{"compound": "diamond cubic Si", "space_group": "Fd-3m", "system": "interstitial H", "method": "DFT-HSE06", "highest thermodynamically stable charge state [e]": 1, "lower end of the stable charge-state range [e]": -1}